Compound	Symmetry	Case	Theory	Remark	Result
atomic H adsorbed on Co/Si-terminated CoSi(100) precovered with 5.1 P per nm²	-	1.56 nm² cell	r2SCAN+rVV10//rev-vdW-DF2	the same calculation in rev-vdW-DF2 missed its lab check on clean surfaces; the slab's lower magnetic state isn't used	formation energy (against H2(g)) -0.29 eV
cation-codoped polar orthorhombic Hf0.5Zr0.5O2 containing Sc (9.38% of cation sites) and V (9.38% of cation sites)	-	0 GPa, Hf13Zr13Sc3V3O64 quasirandom supercell, single configuration, single domain, 1-axis on the long axis, 3-axis on the polarization vector as defined from cubic fluorite	r2SCAN+rVV10	functionals disagree widely	clamped-ion piezoelectric constant e33 0.57 C/m²; internal-strain part of the piezoelectric constant e33 -1.95 C/m²
freestanding (0001)-oriented α-Al2O3 (corundum structure, R-3c) film 7 cation layers thick	-	hkl for a, b, c = 4.8, 4.8, 13.0 Å, (2×2) lateral supercell, no adsorbates, 2 Mg_Al and 1 V_O in each 78 Å² surface cell, dopants in cation layer 1	r2SCAN+rVV10	not checked against measurements	mean change on doping in the bond vectors of cation layer 7 (counted from the face near the dopants) 0.00 Å
CoSi2	Fm-3m	Os on Si's site, rich limits set by the pure elements or spontaneous vacancies, ignoring other compounds	PBEsol on r2SCAN geometries	not checked against measurements	solution energy (Co-rich, Os from bulk Os) 0.37 eV; solution energy (Si-rich, Os from bulk Os) 1.24 eV
splitting of SiH3CH3* into CH3* and SiH3* on the silicon-terminated (10-12) face of NbSi2 already carrying 16.3 adsorbed fluorine atoms per square nanometer	-	surface cell area 1.53 nm²	harmonic transition-state theory on rev-vdW-DF2	this method missed its lab check on clean surfaces' barriers; the surface itself rearranges; it may split as it lands; the layer has a lower arrangement that the search missed; the layer rearranges into a higher form than its reference, and a lower one may exist; may include a further rebuilding of the surface; a lower path, on which other bonds change too, may exist	log10 of the forward rate constant in s⁻¹ (200 °C) -37.3; log10 of the forward rate constant in s⁻¹ (300 °C) -28.8; log10 of the forward rate constant in s⁻¹ (400 °C) -22.9
gallium phosphide GaP	-	complex of O at the P position and interstitial H, charge +1, spin 1/2, about Cs symmetry, nucleus: P with 4 Ga at 2.35 to 2.36 Å, 5.82 Å from the atom with the most spin, mean of 2 alike	r2SCAN on HSE06 geometries	this charge is never the stable one	net spin on the atom (in its Voronoi cell) 0.018 electrons
α-Al2O3	-	vanadium at the Al position, charge -1, spin 3/2, about C3 symmetry, nucleus: Al with 6 O at 1.88 to 1.96 Å, 2.63 Å from the atom with the most spin	DFT-HSE06	-	quadrupole coupling eQVzz/h of ²⁷Al 1.50 MHz; field-gradient asymmetry η 0.00; net spin on the atom (in its Voronoi cell) 0.006 electrons; net s spin on the atom (in its PAW sphere) -0.001 electrons; net d spin on the atom (in its PAW sphere) 0.002 electrons
cation-codoped polar orthorhombic HfO2 containing Al (6.25% of cation sites) and W (3.12% of cation sites)	-	unstressed, disorder represented by a single Hf29Al2WO64 quasirandom cell	r2SCAN+rVV10	not checked against measurements	lattice constant a 5.237 Å; lattice constant b 4.983 Å; lattice constant c 5.024 Å
ZnTe	F-43m	Sn on Zn's site, neutral, Sn relaxed off the site, like an interstitial beside a vacancy	DFT-HSE06	-	distance from Sn to Te (the 3 nearest Te among the neighbors of Sn and of its starting site) 2.90 Å; stretching force constant between Sn and Te (the 3 nearest Te among the neighbors of Sn and of its starting site) 4.1 eV/Å²; distance from Sn to Zn (the 3 nearest Zn among the neighbors of Sn and of its starting site) 3.22 Å; stretching force constant between Sn and Zn (the 3 nearest Zn among the neighbors of Sn and of its starting site) 1.1 eV/Å²; distance from Sn to Te (the 4th nearest Te among the neighbors of Sn and of its starting site) 4.18 Å; stretching force constant between Sn and Te (the 4th nearest Te among the neighbors of Sn and of its starting site) 0.0 eV/Å²
M-phase (P21/c) ZrO2 (-111) film with 6 layers of metal ions and vacuum on both sides	-	bare, doped with 1 Ta for Zr and 1 N for O per 44 Å² cell, dopants in the middle layers	PBEsol on r2SCAN+rVV10 geometries	not checked against measurements	solution energy (taking up monoclinic TaON and giving off monoclinic ZrO2) 0.503 eV per Ta; magnitude of the change on doping in the vacuum-level step 0.11 eV
rutile SnO2	-	Fe at the Sn position, global-minimum configuration found for each charge state	DFT-r2SCAN	not checked against measurements	transition level above valence band (+1/0) 0.47 eV; pressure coefficient of the transition level's height above the valence band (+1/0) 28 meV/GPa; pressure coefficient of the transition level's depth below the conduction band (+1/0) 26 meV/GPa
the gas-phase oxidative addition Ru(acac)2(CO) + HI → RuH(acac)2I(CO)	-	acac: acetylacetonate	PW6B95-D3(BJ)//ωB97X-D3(BJ)	the same calculation in ωB97M-V missed its lab check on transition metals' reaction enthalpies; a species has a lower, rearranged form	reaction enthalpy at 298 K 0.5 kJ/mol